First-principles data

r2SCAN gives vanadium substituting for silicon neighboring phosphorus substituting for carbon in 4H-silicon carbide (#186) (4H polytype, charge 0, C3v symmetry, atom: the defect's P, with 3 Si and 1 V as neighbours) a largest eigenvalue of the on-site force-constant matrix (all other atoms held fixed) of 24.1 eV/Å², an on-site IFC (intermediate axis, other atoms fixed) of 23.9 eV/Å² and a lowest eigenvalue of the single-atom Hessian (all other atoms frozen) of 22.3 eV/Å².

r2SCAN gives Mg_Ga-In_Ga in wurtzite gallium nitride (charge -1, Cs symmetry, atom: the defect's Mg, with 4 N as neighbours) a largest eigenvalue of the on-site force-constant matrix (all other atoms held fixed) of 14.9 eV/Å², an on-site IFC (intermediate axis, other atoms fixed) of 14.1 eV/Å² and a lowest eigenvalue of the single-atom Hessian (all other atoms frozen) of 13.6 eV/Å².

r2SCAN predicts that Si_Hf-Si_Hf in polar orthorhombic hafnia (#29) (charge -2, C1 symmetry, atom: the defect's Si with the shorter distance to its nearest O, with 3 O, 1 Si and 1 Hf as neighbours) has a largest eigenvalue of the on-site force-constant matrix (all other atoms held fixed) of 49.8 eV/Å², an on-site IFC (intermediate axis, other atoms fixed) of 35.3 eV/Å² and a lowest eigenvalue of the single-atom Hessian (all other atoms frozen) of 18.1 eV/Å².

r2SCAN gives H_i-La_Hf in HfSiO4 (hafnium silicate) (#141) (charge 0, C1 symmetry, atom: the defect's H, with 1 O as neighbours) a largest eigenvalue of the on-site force-constant matrix (all other atoms held fixed) of 36.3 eV/Å², an on-site IFC (intermediate axis, other atoms fixed) of 5.44 eV/Å², a lowest eigenvalue of the single-atom Hessian (all other atoms frozen) of 1.96 eV/Å² and a H − D isotopic difference in harmonic zero-point vibrational energy (ZPVE) of 89 meV.

r2SCAN gives C on As's site next to interstitial H in cubic BAs (F-43m) (charge 0, C3v symmetry, atom: the defect's C, with 1 H and 3 B as neighbours) a largest eigenvalue of the on-site force-constant matrix (all other atoms held fixed) of 20.4 eV/Å², an on-site IFC (intermediate axis, other atoms fixed) of 20.3 eV/Å² and a lowest eigenvalue of the single-atom Hessian (all other atoms frozen) of 20.3 eV/Å².

r2SCAN predicts that N_O-Al_Y in C-type yttria (charge +2, C1 symmetry, atom: the defect's Al, with 3 O and 1 N as neighbours) has a largest eigenvalue of the on-site force-constant matrix (all other atoms held fixed) of 27.4 eV/Å², an on-site IFC (intermediate axis, other atoms fixed) of 22.6 eV/Å² and a lowest eigenvalue of the single-atom Hessian (all other atoms frozen) of 17.2 eV/Å².

r2SCAN predicts that H_i-O_As in cubic gallium arsenide (charge +2, Cs symmetry, atom: the defect's O, with 1 H and 2 Ga as neighbours) has a largest eigenvalue of the on-site force-constant matrix (all other atoms held fixed) of 48.3 eV/Å², an on-site IFC (intermediate axis, other atoms fixed) of 8.66 eV/Å² and a lowest eigenvalue of the single-atom Hessian (all other atoms frozen) of 4.06 eV/Å².

r2SCAN gives H_i-B_N in h-boron nitride (#194) (at the measured lattice, charge 0, Cs symmetry, atom: the defect's B, with 1 H and 3 B as neighbours) a largest eigenvalue of the on-site force-constant matrix (all other atoms held fixed) of 42.2 eV/Å², an on-site IFC (intermediate axis, other atoms fixed) of 41.2 eV/Å² and a lowest eigenvalue of the single-atom Hessian (all other atoms frozen) of 10.8 eV/Å².